Within r2SCAN, orthorhombic Pb2Hg2S3Te [Pmmm, orthorhombic] is found to have a density of states within about 0.2 eV of the Fermi energy of 0.259 states/eV per atom.

Within optB86b-vdW, C2H6N10S2 [P-1] is found to have a hole effective mass (harmonic mean over directions) of 1.585 m_0.

tetragonal Mn4Si7 [P-4c2, tetragonal] (+1.6% uniaxial strain along [001], other dimensions held) was studied in r2SCAN (remark: doubtful), where its hole effective mass (harmonic mean over directions) equals 2.044 m_0.

Within AM05, Sc2S2Te [Immm] (+3% biaxial strain in the (001) plane) is found to have a calculated electronic band gap of 0.78 eV.